First-principles data

Calculations on GaEt3 adsorbed on α-quartz SiO2(0001) with 9.7 geminal silanols per nm² (molecular adsorption, coverage 0.70 nm⁻²) with HSE06-D3//r2SCAN+rVV10 (remark: the same calculation in r2SCAN+rVV10 missed its lab check) yield an E_ads (negative for stable adsorption) of -0.81 eV.